| crystal | case | method | remark | forward barrier from the adsorbed state [eV] | saddle-point energy relative to the reactant asymptote [eV] | Ea,rev (from adsorbed products) [eV] | overall kinetic barrier (largest E_later − E_earlier over all pairs of states, counting desorption) [eV] |
|---|---|---|---|---|---|---|---|
| hydroxylated α-Al2O3 (0001) with a bridging OH density of 15.3 nm⁻² | reaction O-H* + Ge(OEt)4 → O-Ge(OEt)3* + EtOH (first ligand exchange), lateral cell size 1.37 nm² | rev-vdW-DF2//r2SCAN+rVV10 | r2SCAN+rVV10 missed its lab check on barriers | 0.28 | -0.89 | 0.58 | 0.80 |